Simulation summary

Calculations on the gas-phase reaction Ge2H6 + NH3 → GeH2(GeH3)(NH2) + H2 with CCSD(T)//PBE0-D3(BJ) (remark: not checked against measurements) yield a heat of reaction at 298 K (ΔH, negative if exothermic) of 18.8 kJ mol⁻¹.
Calculations on the etch step (*Si)SiH2F + H2O(g) → *SiH + SiH2F(OH)(g) (H2O breaking the last Si-Si back bond) on slab of Si(111) whose top-layer atoms are each capped with one H (1.15 nm² slab model) with rev-vdW-DF2//r2SCAN+rVV10 (remark: r2SCAN+rVV10 missed its lab check on barriers) yield a barrier height ΔE‡ above the adsorbed pre-reaction complex of 1.14 eV, a ΔE‡ measured from the separated reactants of 0.94 eV, a transition-state energy relative to the adsorbed products of 1.89 eV and an overall Ea (max. rise from any state to a later one, incl. desorption) of 1.14 eV.
With r2SCAN ΔSCF on HSE06 geometries, we obtain for an O atom (bonded to 1 Ga at 1.92 Å, 2 Zn at 1.99 to 2.17 Å and 1 In at 2.29 Å; 2.4 Å from the defect's centre; 5.0 Å into the amorphous InGaZnO4 from the interface) at an O vacancy (charge +2; 6.4 Å into the amorphous InGaZnO4 from the interface) in a stack of non-crystalline Al₂O₃ layer over a non-crystalline InGaZnO₄ underlayer (remark: atoms' shifts narrowly missed their lab check; one small model of the interface; includes a wider rearrangement of the stack; atoms move off their sites; the defect has rebonded away from its first site) a ΔEB(O 1s) referenced to the average line position inside the a-InGaZnO₄ layer without the defect of 0.73 eV.
Calculations on a Ga atom (bonded to 4 O; 3.55 Å from the defect) at interstitial H (charge -1; as H on metal; nearest metals Zn at 1.9 Å, In at 1.9 Å, Ga at 2.6 Å, In at 2.8 Å and Zn at 2.8 Å) in non-crystalline In–Ga–Zn oxide with [In]:[Ga]:[Zn] = 1:3:2 with LAK on r2SCAN geometries (remark: such values missed their lab check; a learned potential made the glass; usually not the lowest form at this charge; includes a lasting rearrangement of the glass) yield a gallium-71 quadrupolar coupling C_Q of 33.4 MHz.
With scalar-relativistic r2SCAN, we obtain for an isolated pair of neutral Sr and Ag atoms (lowest electronic state found) a HOMO energy at 1.3 Å of -2.69 eV, a HOMO energy at 1.4 Å of -2.63 eV, a HOMO energy at 1.5 Å of -2.56 eV, a HOMO energy at 1.6 Å of -2.92 eV, a HOMO energy at 1.8 Å of -2.97 eV and a HOMO energy at 2 Å of -3.02 eV.
With LAK on r2SCAN geometries, we obtain for a Ga atom (bonded to 4 O at 1.79 to 1.89 Å) in non-crystalline In–Ga–Zn oxide with [In]:[Ga]:[Zn] = 2:1:1 (quenched sample no. 5, free of defects) (remark: such values missed their lab check; a learned potential made the glass; the sign means little, as η is near 1) a gallium-71 quadrupolar coupling C_Q of 13.7 MHz.
Calculations on the reaction P-O + H2O → P-OH + H-O of one molecule with one P-O bond in BPSG dielectric containing three boron and two phosphorus atoms per 14 silicon atoms (represented by Si₂₈B₆P₄O₇₅) (one reaction site chosen for a low transition state: 1.57 Å bond, attacked P 4-fold coordinated by O, leaving O linked to 1 P and 1 Si at 128° from the bond) with transition-state theory on r2SCAN+rVV10 (remark: not checked against measurements; the glass is a bond-switching model; the highest of 2 saddles; the H passes by way of another atom; a higher saddle may lie on the way; no tunnelling or back reaction) yield a log10(A/s⁻¹) at 25 °C (ZPE term included in A) of 13.4, a base-10 logarithm of the unimolecular rate constant in s⁻¹ for reaction of the pre-reactive complex at 400 °C of 2.5, a log10 of the reaction rate per bond in s⁻¹ at 400 °C, in equilibrium with the gas at 1 bar of -1.2, a log10(A/s⁻¹) at 400 °C (ZPE term included in A) of 12.4, a base-10 logarithm of the unimolecular rate constant in s⁻¹ for reaction of the pre-reactive complex at 900 °C of 6.4 and a log10 of the reaction rate per bond in s⁻¹ at 900 °C, in equilibrium with the gas at 1 bar of 1.3.
Calculations on the reaction OH* + EtSH → SEt* + H2O (EtSH = ethanethiol) on amorphous HfO2 with 6.7 OH per nm² (1.19 nm² cell, gas at 10 Pa) with transition-state theory on rev-vdW-DF2//r2SCAN+rVV10 (remark: this method missed its lab check on sticking probabilities; an approximate top, which may be no true saddle; one patch of a glass that a learned potential made) yield an Arrhenius parameter Ea for the rate constant from the adsorbed state at 250 °C of 0.32 eV, a common logarithm of the forward reaction rate coefficient (per second, from the adsorbed state) at 250 °C of 9.2, a log10 kr (reverse reaction, kr in s⁻¹) at 250 °C of 11.3 and a log10 γ (γ = reaction probability per collision) at 250 °C of -2.8.
Calculations on an O atom (bonded to 1 In, 1 Ga and 2 Zn; 2.62 Å from the defect) at an O vacancy holding one H (charge +1; as H on metal; the missing O was bonded to 1 In and 3 Zn; nearest metals Zn at 1.8 Å, Zn at 2.0 Å, In at 2.2 Å, Zn at 2.6 Å and Ga at 3.3 Å) in amorphous InGaZnO4 with LAK on r2SCAN geometries (remark: such values missed their lab check; a learned potential made the glass) yield a NQCC C_Q for ¹⁷O of 2.29 MHz.
With r2SCAN+rVV10, we obtain for AlN, layered hexagonal, buckling suppressed by constraint, Dy dopant on 4.17% of cation sites (0 GPa, Al₄₆Dy₂N₄₈ quasirandom supercell, single configuration) (remark: not checked against measurements) a unit-cell dimension a of 3.319 Å and a unit-cell edge c of 4.194 Å.
Calculations on Si–N bond scission in aqueous Si(NH₂)₃-N(CH₃)₂, a molecular model of SiCN, by H2O with the aid of H₃PO₄ (associative pathway, 3 additional explicit waters, etchant concentration 1 mol/L) with ωB97M-V/C-PCM//B3LYP-D4 (remark: this method missed its lab check; probably overstates the barrier, as another protonated group would leave first; ωB97M-V's Si-N barriers are far below those from measured etch rates) yield a largest free energy barrier at 25 °C measured from the reactants or any preceding on- or off-pathway minimum of 73.0 kJ mol⁻¹ and a decadic logarithm of the Eyring–Polanyi rate per bond in s⁻¹ at 25 °C with etchant at 1 mol dm⁻³ of 0.0.
With r2SCAN+rVV10, we obtain for polar orthorhombic (Pca21) Hf0.5Zr0.5O2 with Te on 3.12% of the cation sites (stress-free, one quasi-random Zr16Hf15TeO64 cell, uniform polarization reversal through the tetragonal structure) a mean anion travel with respect to the cation sublattice of 0.567 Å and an average effective charge carried by an anion during switching of -1.92 e.
With RPBE//r2SCAN+rVV10, we obtain for gaseous AlF2Cl (remark: only r2SCAN+rVV10 has a lab check's verdict) a dimer formation energy from two monomers per dimer, negative if bound of -1.54 eV.
With r2SCAN+rVV10, we obtain for initially bare bixbyite In2O3(111), after replacing 6.8 O per nm² by 2 Cl each (1.78 nm² cell) (remark: a rebuilt layer, which a real surface needn't reach; from a provisional projection) a baseline mean ICOHP per surviving In–O back bond, prior to modification, surface In that goes on to bond 3 added Cl of -3.13 eV and a ⟨ICOHP⟩ of intact In–O backbonds, after modification, surface In with 3 added Cl of -3.74 eV.
Calculations on the elementary step SiH₂F₂* + * → SiH₂F* + F* on W(110) with rev-vdW-DF2 (remark: it probably has a faster way to split) yield a TS Si···F distance (bond cleavage) of 2.29 Å, a ν_imag of the transition state (magnitude, slab frozen) of 207 1/cm, a Q_ads^TS (Bader, net) of -1.04 e and a ZPE difference between transition state and initial state of -0.04 eV.
With rev-vdW-DF2, we obtain for Ti(CH₃)Cl₂ on Al-terminated Al₃Ti(110) (remark: this method missed its lab check) an E_f (vs. Ti(s), CH₄(g), HCl(g), H₂(g)) of -3.36 eV.
Calculations on the Si-terminated MoSi₂(101̄1) slab (hexagonal bulk structure) with CH₃Br adsorbed with detailed balance with unit sticking on optB88-vdW//rev-vdW-DF2 (remark: the same calculation in rev-vdW-DF2 missed its lab check on binding energies) yield a lg(k_des/s⁻¹) at T = 200 °C of 10.2, a lg(k_des/s⁻¹) at T = 300 °C of 10.9 and a lg(k_des/s⁻¹) at T = 400 °C of 11.3.
With ωB97M-V/SMD//B3LYP-D4, we obtain for the oxidation of the Si–Si bond in the silicon cluster model SiH₂(OH)-SiH₂F by HO₂⁻ in aqueous solution (stepwise oxidation mechanism, 3 additional explicit waters, etchant concentration 1 mol/L) (remark: this method missed its lab check) a maximum Gibbs energy rise from the reactants or any minimum to a later transition state at 25 °C of 27.8 kJ mol⁻¹ and a decadic logarithm of the Eyring–Polanyi rate per bond in s⁻¹ at 25 °C with etchant at 1 mol dm⁻³ of 7.9.
With HSE06, we obtain for missing O atom near the interface of amorphous Hf₀.₅Zr₀.₅O₂ with amorphous SiO₂ (a-Hf₀.₅Zr₀.₅O₂ side, 2.7 Å from interface 1, local coordination 2 Hf + 1 Zr) (remark: one site in one model; the glass itself may hold the carrier; includes a wider rearrangement of the stack; not converged with the cell's size; a lower structure may be missing; this method missed its lab check; includes rebonding) an offset ΔQ of the potential energy minima in the configuration coordinate diagram, +2/0 of 31.9 amu^½ Å.
Calculations on the elementary step SiClF₃* → SiF₃* + Cl* at the Ni/Si-terminated (111) surface of NiSi with optB88-vdW//rev-vdW-DF2 (remark: not checked against measurements) yield a ΔrE for separately adsorbed species of -1.30 eV.
Calculations on AlCl₃ adsorbed on the clean β-Ga₂O₃(010) surface (molecularly adsorbed at 0.73 per nm²) with r2SCAN+rVV10 (remark: not checked against measurements; the surface is metastable, as it has a lower form; at best metastable, as a reacted form is lower in r2SCAN+rVV10) yield an E_ads (vs. ½ Al₂Cl₆) of -2.92 eV.
With HSE06, we obtain for Sc-substituted wurtzite AlN (25% of all cation sites) with substitution limited to every second c-plane cation layer (Al₃₆Sc₁₂N₄₈ supercell, cell shape and volume relaxed to zero stress) (remark: this method missed its lab check) a theoretical E_gap (counting any defect levels) of 4.89 eV.
With DD-r2SCAN, we obtain for a nitrogen–silicon divacancy in β-silicon nitride (N sublattice position coordinated by 3 Si atoms, mean separation 1.73 Å, total spin magnetization 2 μB (charge state +1), 1 μB (charge state 0)) a trap level Et − Ev (0/+) of 1.61 eV and a trap depth Ec − Et (0/+) of 5.34 eV.
Calculations on a-InGaZnO (In:Ga:Zn = 1:1:4) with one O atom replaced by Cl (at the oxygen site bound to gallium at 1.85 and 1.85 Å and to zinc at 1.92 Å before defect formation) with HSE06 (remark: a learned potential made the glass; not checked against measurements; one site in one model; includes a lasting rearrangement of the glass) yield a trap depth Ec − Et (-/+) of -0.69 eV.
With optB88-vdW//rev-vdW-DF2, we obtain for decomposition of surface-bound Ni(CO) to Ni* and CO* on Al/Ni-terminated NiAl (110) (remark: the same calculation in rev-vdW-DF2 missed its lab check) an ETS − EIS, with the adsorbed reactant as initial state of 0.73 eV.
Calculations on an In atom (bonded to 5 O; to 4 O without the defect; 3.76 Å from the defect) at interstitial H (charge -1; as H on metal; nearest metals Ga at 1.6 Å, In at 2.2 Å, Zn at 3.2 Å, Zn at 3.3 Å and Zn at 3.3 Å) in amorphous In-Ga-Zn oxide (In:Ga:Zn = 3:1:2) with HSE06 on r2SCAN geometries (remark: such values missed their lab check, which had only other elements; a learned potential made the glass; usually not the lowest form at this charge) yield an indium-115 quadrupolar coupling C_Q of 256 MHz.
With DD-r2SCAN, we obtain for the Si vacancy in zinc-blende Si₀.₅Ge₀.₅ (ordered alloy, total magnetic moment 2 μB for q = 0 and 3 μB for q = -1, metastable configuration for q = 0) (remark: the spin is unsure) a generalized coordinate change ΔQ, charge states 0/-1 of 2.70 amu^½ Å and a max. atomic displacement, 0/-1 of 0.12 Å.
Calculations on V_O in a-In-Ga-Zn-O (In:Ga:Zn = 4:1:1) (mean across sites) with HISS (remark: a learned potential made the glass; leaves out levels buried in the valence band, so may be too shallow; some of its traps are shallow in r2SCAN, and may ionise in a larger cell) yield a position of the filled Kohn-Sham defect state relative to the CBM, q = 0 of -1.47 eV.
With r2SCAN+rVV10, we obtain for a vacuum-separated ZrO₂ (100) slab containing 6 cation layers and constructed from the monoclinic structure (space group P21/c) (after adsorption of 2 HCl per 28 Å² on each of the two surfaces) (remark: not checked against measurements) a mean cation–chlorine bond length for 1-fold coordinated surface chlorine of 2.41 Å, a mean q_Bader of surface Cl bound to 1 cation of -0.63 e, a mean cation–O bond length for 4-coordinate O at the surface of 2.19 Å, a Bader partial charge averaged over surface oxygen atoms bridging 4 cations of -1.35 e, a ⟨M–OH⟩ bond length for surface OH shared by 2 metal centers of 2.16 Å and an average Bader charge per surface OH group with 2 cation neighbors of -0.67 e.
Calculations on the gas-phase reaction GeCl3(NEtMe) → GeCl3(NHMe) + C2H4 with ωB97M(2)//PBE0-D3(BJ) (remark: not checked against measurements) yield a ΔH‡ (298 K), one step of 300.8 kJ mol⁻¹.
Calculations on C in an interstitial site at the mixed dislocation with b = (1/2)⟨111⟩ and a 71° angle between line and Burgers vector in cubic Mo (molybdenum) (Im3̄m, cubic) (Burgers vector b = 1/2⟨111⟩, ξ = ⟨111⟩, glide on (110), linear defect density of 1 per 8.1 Å) with PBEsol (remark: the same calculation in r2SCAN missed its lab check in other metals) yield a binding energy to the dislocation (positive = attractive) of 1.62 eV.
Calculations on the reaction [C4H10O2Si]H* + Hf(NMe2)4 → [C4H10O2Si]Hf(NMe2)3* + HNMe2 (Hf(NMe2)4 = tetrakis(dimethylamido)hafnium) at a full inhibitor layer of butyltrihydroxysilane (bound by Si(nBu)(OH)3 + H* → SiC4H11O2* + H2O; 2.8 per nm²), less one molecule per cell, on amorphous SiO₂ surface bearing 4.1 OH groups per nm² (A = 1.45 nm², P = 10 Pa) with transition-state theory on rev-vdW-DF2//r2SCAN+rVV10 (remark: not checked against measurements; from a constrained structure, not a true saddle; one patch of a glass that a learned potential made; the slab has a lower form; with estimated vibrations) yield a common logarithm of the net per-site reaction rate in s⁻¹ at 150 °C, competition from other reactions ignored of 3.8, a common logarithm of the net per-site reaction rate in s⁻¹ at 250 °C, competition from other reactions ignored of 2.2 and a common logarithm of the net per-site reaction rate in s⁻¹ at 350 °C, competition from other reactions ignored of 1.0.